{"compound": "amorphous InGaZnO4 (cooled at 270 K/ps)", "system": "In atom (bonded to 6 O at 2.04 to 2.56 Å), defect-free, quenched sample 2", "method": "LAK on r2SCAN geometries", "remark": "such values missed their lab check, which had only other elements; a learned potential made the glass", "¹¹⁵In quadrupolar coupling constant C_Q [MHz]": -337}
{"compound": "non-crystalline In–Ga–Zn oxide with [In]:[Ga]:[Zn] = 3:1:1", "system": "In atom (bonded to 6 O at 2.08 to 2.54 Å), defect-free, quenched sample 3", "method": "r2SCAN with semicore states", "remark": "such values missed their lab check, which had only other elements; a learned potential made the glass", "¹¹⁵In quadrupolar coupling constant C_Q [MHz]": -213}
{"compound": "amorphous In-Ga oxide (In:Ga = 3:1)", "system": "In atom (with a share of the trapped electrons; neighbours O at 2.14, 2.18, 2.23 and 2.35 Å; nearest metal Ga at 2.70 Å; 3.79 Å from the defect) at an O vacancy holding one H (charge -1; as H on metal; the missing O was bonded to 1 In and 2 Ga; nearest metals Ga at 1.8 Å, In at 2.0 Å, Ga at 2.7 Å, Ga at 3.0 Å and Ga at 3.5 Å)", "method": "HSE06 on r2SCAN geometries", "remark": "such values missed their lab check, which had only other elements; a learned potential made the glass; it may ionize in a larger cell; metals trap two of the electrons, and in HSE06 such forms are almost never as stable as charge +1; the sign means little, as η is near 1", "¹¹⁵In quadrupolar coupling constant C_Q [MHz]": 336, "electric field gradient asymmetry parameter": 0.91}
{"compound": "indium gallium oxide (amorphous, 1 In per 1 Ga)", "system": "In atom (bonded to 6 O; 2.68 Å from the defect) at interstitial H (charge -1; as H on metal; nearest metals Ga at 1.8 Å, In at 2.0 Å, In at 2.7 Å, In at 3.1 Å and In at 3.4 Å)", "method": "HSE06 on r2SCAN geometries", "remark": "such values missed their lab check, which had only other elements; a learned potential made the glass; usually not the lowest form at this charge; includes a lasting rearrangement of the glass", "¹¹⁵In quadrupolar coupling constant C_Q [MHz]": -182}
{"compound": "amorphous In-Ga-Zn oxide (In:Ga:Zn = 4:2:3)", "system": "In atom (with a share of the trapped electrons; neighbours O at 2.07, 2.21, 2.31 and 2.37 Å; nearest metal In at 2.75 Å; 5.71 Å from the defect) at interstitial H (charge -1; as a hydroxyl; nearest metals In at 2.6 Å, In at 2.7 Å, In at 3.0 Å, Zn at 3.0 Å and In at 3.2 Å)", "method": "r²SCAN", "remark": "such values missed their lab check, which had only other elements; a learned potential made the glass; metals trap two of the electrons, and in HSE06 such forms are almost never as stable as charge +1", "¹¹⁵In quadrupolar coupling constant C_Q [MHz]": -324, "electric field gradient asymmetry parameter": 0.28}
{"compound": "amorphous In-Ga-Zn oxide (In:Ga:Zn = 10:1:1)", "system": "In atom (bonded to 6 O; 3.66 Å from the defect) at an O vacancy (charge +2; the missing O was bonded to 2 In, 1 Ga and 1 Zn; nearest metals Zn at 1.9 Å, In at 2.3 Å, In at 2.5 Å, Ga at 2.5 Å and Ga at 3.6 Å)", "method": "HSE06 on r2SCAN geometries", "remark": "such values missed their lab check, which had only other elements; a learned potential made the glass", "¹¹⁵In quadrupolar coupling constant C_Q [MHz]": -196}
{"compound": "non-crystalline In–Ga–Zn oxide with [In]:[Ga]:[Zn] = 3:1:2", "system": "In atom (bonded to 6 O at 2.09 to 2.22 Å), defect-free, quenched sample 2", "method": "LAK on r2SCAN geometries", "remark": "such values missed their lab check, which had only other elements; a learned potential made the glass", "¹¹⁵In quadrupolar coupling constant C_Q [MHz]": -142}
{"compound": "amorphous In-Ga-Zn oxide (In:Ga:Zn = 5:1:6)", "system": "In atom (bonded to 5 O at 2.08 to 2.33 Å), defect-free, quenched sample 3", "method": "r2SCAN with semicore states", "remark": "such values missed their lab check, which had only other elements; a learned potential made the glass", "¹¹⁵In quadrupolar coupling constant C_Q [MHz]": -223}